{"compound": "Mo₄IrRhNi₂", "space_group": "P4/mmm, no. 123", "method": "HSE06", "calculated band-gap energy [eV]": 0.00}
{"compound": "zirconium(IV) molybdate", "space_group": "C2/m, no. 12", "system": "uniaxial strain ε = -1.6% along [001]", "method": "RS-DDH", "calculated band-gap energy [eV]": 4.83}